First-principles data

* amorphous 40La₂O₃-36Ta₂O₅-24Nb₂O₅ (mol%): r2SCAN+rVV10 (remark: a learned potential made the glass) density (d) 6.488 g/cm3, Young's modulus 76.173 GPa, average cation coordination 6.396, average nearest-neighbor bond length 2.227 Å, formation energy per atom (E_form) -3.318 eV per atom
* a-Ge₂₀Se₆₄S₁₆: r2SCAN+rVV10 (remark: a learned potential made the glass) density (d) 3.851 g/cm3, Young's modulus 12.580 GPa, average CN 2.397, average nearest-neighbor bond length 2.334 Å, formation energy per atom (E_form) -0.111 eV per atom
* a-Ag₂₅Sb₂₅Te₅₀: r2SCAN+rVV10 (remark: a learned potential made the glass) mass per unit volume 6.64 g/cm3
* amorphous 71.9ZnO-12.4In₂O₃-15.7ZrO₂ (mol%): r2SCAN+rVV10 (remark: a learned potential made the glass) density (d) 5.937 g/cm3, Young's modulus 104.117 GPa, average cation coordination 4.822, average nearest-neighbor bond length 2.058 Å, formation energy per atom (E_form) -1.971 eV per atom
* a-Si₁₈Se₆₁.₅Te₂₀.₅: a learned potential mass per unit volume 3.974 g/cm3, atom density 29.997 atoms/nm³, mean coordination number (MCN) 2.382
* amorphous 41.8Ta₂O₅-32.6TiO₂-25.5TeO₂ (mol%): r2SCAN+rVV10 (remark: a learned potential made the glass) density (d) 6.470 g/cm3, Young's modulus 84.101 GPa, average cation coordination 5.317, average nearest-neighbor bond length 1.949 Å, formation energy per atom (E_form) -2.766 eV per atom
* amorphous Al37Si34La29 oxide: r2SCAN+rVV10 (remark: a learned potential made the glass) mass per unit volume 4.06 g/cm3
* amorphous As5Se95: r2SCAN+rVV10 (remark: a learned potential made the glass) density (d) 4.213 g/cm3, Young's modulus 11.531 GPa, average CN 2.044, average nearest-neighbor bond length 2.365 Å, formation energy per atom (E_form) 0.078 eV per atom